First-principles data

Compound; Space group; Theory; Remark; Mixing energy relative to Au3In and Au3Sb in the Pmmn structure [meV per atom]
Au12In3Sb; Fmm2, No. 42; HSE03; doubtful: it includes the strain energy of another functional's geometry; -6.933